Simulation summary

Calculations on an O atom (bonded to 1 Ga and 2 Zn; 3.24 Å from the defect) at interstitial H (charge +1; as a hydroxyl; nearest metals In at 2.5 Å, Ga at 2.6 Å, Ga at 2.7 Å, Zn at 2.7 Å and In at 3.0 Å) in amorphous-phase InGaZnO4 with HSE06 on r2SCAN geometries (remark: such values missed their lab check; a learned potential made the glass) yield a ¹⁷O QCC (C_Q) of 5.07 MHz.